First-principles data

SnSrSeS (No. 8) / hybrid DFT (HSE06) / average distance between S and its 6 nearest neighbours: 3.039 Å / average distance between Se and its 6 nearest neighbours: 3.079 Å
TaCoBaO5 (No. 15), neutral H in an interstitial position, 32-atom host supercell / HLE16 / net spin magnetization integrated over the cell: 14.99 μ_B / maximum site-projected spin moment: 2.745 μ_B
In2Hf, (010)-oriented slab, ~14 Å thick / HISS (remark: doubtful) / workfunction: 3.92 eV
FeZrP (No. 62) / HISS / density of states within about 0.4 eV of the Fermi energy: 0.414 states/eV per atom
MgB2C2 (Pnnm), (001) surface, 5.5 Å film / hybrid DFT (HSE06) / mean nearest-neighbour distance: 1.606 Å / film thickness measured between the outermost atomic centers: 4.721 Å / minimum interatomic distance: 1.400 Å
(001)-oriented Ba3Si2As4 surface (No. 15), d_slab = 12.9 Å / DFT (LDA) / E_vac − E_CBM: 2.83 eV
(100)-oriented NiRhLaSi2 surface (No. 119), d_slab = 4.1 Å / DFT (r2SCAN) / surface formation energy: 1.55 J/m²
ZnCu2GeTeSe3 (No. 8) / PET-MAD-S 1.6 (machine-learned potential) / bulk elastic modulus: 60 GPa
(11-20)-oriented Ag2AuPt surface (No. 166), d_slab = 4.2 Å / TM / workfunction: 4.69 eV
TaCu (P4/nmm), (110) surface, 7.9 Å film / r2SCAN+SOC (remark: doubtful: it includes the strain energy of another functional's geometry) / surface formation energy: 2.36 J/m²
filled skutterudite Fe4CaSb12, neutral interstitial Ca, 34-atom host supercell / PBEsol+DMFT / maximum PM-phase persistent d-shell moment: 0.483 μ_B / largest instantaneous d-shell moment m_inst: 1.716 μ_B
CaZnAs (C2/m), (010) surface, 6.3 Å film / r2SCAN+rVV10 / E_vac − E_CBM: 3.22 eV
Cu2YMg2Ge2 (No. 166) / r2SCAN+rVV10+SOC / density of states within about 0.4 eV of the Fermi energy: 0.189 states/eV per atom
CoZn3F8 (No. 12) / DFT (LDA) (remark: doubtful: it includes the strain energy of another functional's geometry) / formation energy per atom: -2.28 eV/atom
ordered Sc2Cd0.5Zn0.5O4 (No. 216), neutral Cd on the Sc site, 28-atom host supercell / DFT (PBEsol) (remark: doubtful: the moment doesn't fit the electron count, so bands are partly filled on this k-mesh) / net spin magnetization integrated over the cell: 0.778 μ_B / maximum site-projected spin moment: 0.139 μ_B
Mn2Au3Al (P4mm) / DFT (PBEsol) / net spin moment: 1.34 μB/atom
ZnNbTi2 (No. 139), neutral N in an interstitial position, 36-atom host supercell / DFT (r2SCAN) / greatest distance moved by any host atom: 0.156 Å
(010)-oriented WScN3 surface (No. 11), d_slab = 3.5 Å / TM / E_vac − E_CBM: 2.87 eV
(100)-oriented Ga2AuPd2 surface (No. 127), d_slab = 3.6 Å / DFT (PBEsol) / surface formation energy: 1.35 J/m²
Ir2HfY (No. 123), Na substitutional on Hf, on 1 of 8 sublattice sites / DFT (r2SCAN) / density of states within about 0.4 eV of the Fermi energy: 0.405 states/eV per atom
ordered Sc0.25In0.5Al0.25N (No. 38), Cd substitutional on Sc, on 1 of 4 sublattice sites / DFT (PBEsol) / ΔE_sub: 5.77 eV
(010)-oriented Ga2In4Sr3 surface (No. 12), d_slab = 7.3 Å / optB88-vdW / workfunction: 3.69 eV
(010)-oriented Au2NiLa2 surface (No. 12), d_slab = 6.0 Å / DFT (PBEsol) / calculated VBM–CBM gap: 0.00 eV
TaNb5P6 (C2), Si substituting for P (site 1 of 4), 1 in 18 / DFT (r2SCAN) / length of lattice vector a: 4.727 Å / unit-cell edge length b: 11.45 Å / length of lattice vector c: 7.465 Å / avg. dopant–NN distance (6 neighbors): 2.573 Å / atomic volume change ΔΩ/Ω0: 0.339 %
(110)-oriented ZnIr3Ru2 surface (No. 123), d_slab = 3.8 Å / hybrid DFT (HSE06) / calculated VBM–CBM gap: 0.00 eV
TiWN (I41md), (110) surface, 7.4 Å film / DFT (r2SCAN) / density of states within about 0.2 eV of the Fermi energy: 0.704 states/eV per atom
Y8BTe4S3 (No. 166), neutral missing Te atom (site 1 of 2), 32-atom host supercell / optPBE-vdW / density of states within about 0.4 eV of the Fermi energy: 0.429 states/eV per atom
AgAl3 (P4/nmm), (110) surface, 6.1 Å film / DFT (PBEsol) / surface formation energy: 1.12 J/m²
Sr4Ba5 (No. 139), neutral interstitial Sr, 27-atom host supercell / DFT (r2SCAN) / density of states within about 0.4 eV of the Fermi energy: 1.398 states/eV per atom
(10-11)-oriented Be2MgN2 surface (No. 164), d_slab = 11.4 Å / DFT (PBEsol) / calculated VBM–CBM gap: 2.83 eV
BaCuSi (P213), (001) surface, 13.1 Å film / r2SCAN+SOC / density of states within about 0.2 eV of the Fermi energy: 0.581 states/eV per atom
IrPdW6 (No. 200) / PBEsol+DMFT / maximum PM-phase persistent d-shell moment: 0.039 μ_B / largest instantaneous d-shell moment m_inst: 0.887 μ_B / mass enhancement m*/m: 1.005